First-principles data

* trigonal La1 N1 O2 Sc2 [No. 164]: HSE volume per atom 12.8 Å³ per atom
* hexagonal Al1 Li1 S2 [No. 194]: DFT-LDA computed smallest direct gap 2.234 eV
* ZnSiN2 [R3m]: PBEsol+D3 computed smallest direct gap 0.828 eV
* monoclinic Cd1 Hg3 O4 [No. 6], biaxially strained by -2% in the (010) plane: PET-MAD-S 1.6+D3(BJ) (machine-learned potential) E<sub>strain</sub> 7.078 meV/atom, mean biaxial stress (tension positive) -3.843 GPa